Cu2 Sc1 Si1 (Cmcm) / HSE06 / D(E) averaged from about 0.4 eV below to about 0.4 eV above E$_F$: 0.345 states/eV per atom
ordered Ba$_{0.5}$Ca$_{0.5}$F(10-10) surface (R-3m), 7.5 Å film / SOGGA (remark: doubtful: it includes the strain energy of another functional's geometry) / surface energy per unit area: 0.51 J m-2